DFT results

We ran GW (G0W0 from r2SCAN) on FeTi3O6 (Cmc21) and found that its absorption edge at α = 10 μm⁻¹ is 0.686 eV, its reflectance (589 nm) is 28.01 %, its real part of the complex refractive index at 589 nm is 2.121, its extinction coefficient k at 589 nm is 1.430, its real part of the complex refractive index at 193 nm is 2.646 and its extinction coefficient k at 193 nm is 1.393. We ran r2SCAN meta-GGA on Mg4Pd2Y3 (C2/m) and found that its atomic volume is 23.8 A^3/atom. When CaGe2O5 (P-1) is calculated with GW (G0W0 from HSE06), the calculated lowest direct band-gap energy E_dir is 5.716 eV. We ran MGGAC on InHgTeI (P3m1) and found that its m_h* (harmonic average over directions) is 0.422 m_e.